Computed values

- Y6MoO12 (R-3): DFT-PBEsol (remark: doubtful) electron band mass 3.36 m_e
- In4SiS3 (Fmmm): DFT (LDA) average DOS within approximately ±0.4 eV of the Fermi level 0.258 states/eV per atom
- Sb7AlN4P4 (P3m1): DFT-HSE06 (remark: doubtful: the smearing may have much effect on the result) calculated electronic band gap 0.23 eV
- CsDyS2 (R-3m): DFT-PBEsol total magnetic moment per atom 1.25 Bohr magnetons per atom